We ran rev-vdW-DF2 on the band of the bend of OH bonded to Si (one mode per cell) at the reacting site after the step O-Si(SiCl3)Cl2* + H2O → O-Si(SiCl3)Cl(OH)* + HCl (earlier: Si2Cl6 binds at O-H and loses Cl as HCl; SiCl3 = trichlorosilyl) on amorphous InGaZnO4 with 6.9 OH per nm² (1.2 nm² cell) (remark: such values missed their lab check in r2SCAN+rVV10; one small patch, and a learned potential made the glass; the product may have lower forms) and found that its harmonic frequency is 1127 cm⁻¹.
We ran ωB97M-V//ωB97X-D3(BJ) on the ligand-exchange pathway from BBr3 + GeH4 to BHBr2 + GeH3Br in the gas phase (remark: not checked against measurements) and found that its ΔH‡(298 K) relative to separated reactants on the singlet surface is 86.6 kJ mol⁻¹.